Computed values

[DFT-PBEsol] BaSnGe (P2/c): mean atomic volume = 30.9 Å³/atom
[DFT-PBEsol] Sc4SbP2S (Cmmm): mean atomic volume = 19.3 Å³/atom
[MACE-MPA-0 (machine-learned potential)] Ca4HfPtO8 (P2/m): mean atomic volume = 13.1 Å³/atom
[DFT-PBEsol] MnFePd3Ni3 (Pmmm): mean atomic volume = 12.5 Å³/atom